Simulation summary

Task: estimate the r²SCAN result for an O atom (bonded to 3 Ga; 2.39 Å from the defect) at interstitial H (charge -1; as H on metal; nearest metals Ga at 1.6 Å, Ga at 1.9 Å, Ga at 2.8 Å, Ga at 2.9 Å and Ga at 2.9 Å) in amorphous Ga₂O₃ (a-Ga₂O₃) (remark: such values missed their lab check; a learned potential made the glass; usually not the lowest form at this charge).
Answer: ¹⁷O C_Q 5.94 MHz and η (EFG) 0.41

Task: estimate the r²SCAN+rVV10//rev-vdW-DF2 result for HBr* → Br* + H* on hexagonal MoSi₂(101̄1) (Si-terminated) (remark: not checked against measurements; the surface itself rearranges).
Answer: reaction energy E_rxn, non-interacting separate adsorbates -1.86 eV

Q: What does r²SCAN+rVV10 give for wurtzite Al0.75Sc0.25N with Ga on 16.7% of the cation sites ((0001) film at -2% biaxial strain, one quasi-random Al28Sc12Ga8N48 cell, single domain) (remark: this method missed its lab check)?
A: The effective d33 of a film clamped by its substrate, along the film normal is 4.69 pm/V.

Q: What does LDA on r²SCAN+rVV10 geometries give for a wurtzite GaN(0001) film sandwiched between two Ir(111) electrodes under short-circuit boundary conditions (8 cation planes thick, fcc Ir strained to fit the film, abrupt single-domain model) (remark: the same calculation in HSE06 missed its lab check; in GaN, electron barriers came out too high and hole barriers too low)?
A: The n-type SBH (polarization away from the interface) is 0.86 eV, the electron barrier height for polarization directed toward the interface is 1.38 eV, the φBp at the interface where P points from the electrode into the film is 1.10 eV and the depth of the valence-band maximum below the electrode Fermi level (P toward the interface) is 0.59 eV.

Task: estimate the HSE06 on r²SCAN+rVV10 geometries result for a polar o-phase (Pca21) ZrO₂ (101) film with 8 layers of metal ions and vacuum on both sides (polar axis c, with 1 × (OH⁻ added on the positive face and H⁺ added on the negative face) per 37 Å² cell) (remark: not checked against measurements).
Answer: surface energy (mean of both faces, relative to the crystal and free H2O at 0 K) 1.15 J/m², energy with respect to the bulk monoclinic (P21/c) phase and isolated H₂O at 0 K 396.5 meV per cation, polymorph energy of the bulk from which the slab was cut, measured from the monoclinic (P21/c) bulk 62.7 meV per cation and H₂O adsorption energy per pair of charges placed on the faces, relative to the clean slab (negative if exothermic) -2.890 eV

Q: What does r²SCAN+rVV10 give for the band of the antisymmetric N-H stretch of weakly hydrogen-bonded NH2 bonded to Si (3 modes per cell) at the reacting site before the step N-H* + Hf(NEtMe)4 → N-Hf(NEtMe)3* + HNEtMe on α-cristobalite SiO2(101) with 4.9 NH2 per nm² (1.6 nm² cell) (remark: such values missed their lab check in r2SCAN+rVV10; one of several forms of this termination)?
A: The harmonic frequency ω of the band's lowest-frequency mode is 3574 cm^-1 and the maximum harmonic wavenumber among the band's modes is 3609 cm^-1.

Task: estimate the transition-state theory with Eckart tunneling on PBE0-D3(BJ)//ωB97X-D3(BJ) result for the gas-phase addition WOCl4 + SiH2Cl2 → W(SiH2ClO)Cl5 (remark: not checked against measurements; may be far slower at low pressure).
Answer: log10 k_HPL at 100 °C (k in cm³/molecule/s) -26.8, log10 k_HPL at 200 °C (k in cm³/molecule/s) -24.4, log10 k_HPL at 300 °C (k in cm³/molecule/s) -22.7 and log10 k_HPL at 400 °C (k in cm³/molecule/s) -21.6

Task: estimate the r²SCAN result for missing oxygen atom in amorphous In-Ga oxide with an In-to-Ga atomic ratio of 1:2 (Fermi level at the conduction band minimum, against ½O2) (remark: a learned potential made the glass; not checked against measurements).
Answer: σ over samples of min E_f + Em (long-range), charge +2 0.29 eV